Computed values

When Tl on Si's site in diamond cubic Si (space group Fd-3m) (charge 0, spin 1/2, about C3v symmetry, nucleus: Tl with 4 Si at 2.52 to 2.64 Å, part of the defect, 2.64 Å from the atom with the most spin) is calculated with PBEsol on HSE06 geometries (remark: probably depends on the cell's size; the isotropic part lacks core polarization), the isotropic ²⁰⁵Tl hyperfine coupling a is -343 MHz and the axial ²⁰⁵Tl hyperfine coupling b (A∥ = a + 2b) is 238 MHz.